Sc2AlN3 (No. 164), (10-10) slab, 5.4 Å thick layer by PW91 (remark: doubtful: it includes the strain energy of another functional's geometry) → surface formation energy 2.4 J/m2
layered hexagonal AlN, (11-20) slab, 6.6 Å thick layer by PET-MAD-S 1.6 (machine-learned potential) → surface formation energy 2.3 J/m2
CoWP (No. 62), (0 0 1) slab, 10.0 Å thick layer by PET-OMat-S (machine-learned potential) → surface formation energy 2.3 J/m2
Ag4TiS4 (No. 121), (1 0 0) slab, 11.8 Å thick layer by PBE (remark: doubtful: it includes the strain energy of another functional's geometry) → surface formation energy 0.4 J/m2